DFT results

GaAlTi6C (F-43m)
functional: r2SCAN
density of states within about 0.4 eV of the Fermi energy: 0.931 states/eV per atom
spin polarisation near the Fermi level: -15.40 %
highest spin moment of any atom: 0.304 μ_B
mixing enthalpy with respect to Fm-3m Ti6Ga2C and Fm-3m Ti6Al2C: 1.258 meV/atom

Ti4Nb2CN5 (C2/m), (100) surface, 4.5 Å film
functional: r2SCAN+D3(BJ)
WF: 3.05 eV

Ir2Mo (Pnma)
functional: HSE06
density of states within about 0.4 eV of the Fermi energy: 0.366 states/eV per atom

Cu2HoSi2 (I4/mmm)
functional: PBEsol
volume per atom: 15.2 Å^3/atom